{"formula": "ilmenite CdTiO₃", "case": "(10-11) slab, 4.3 Å slab", "xc": "PBEsol", "ionization energy [eV]": 5.92}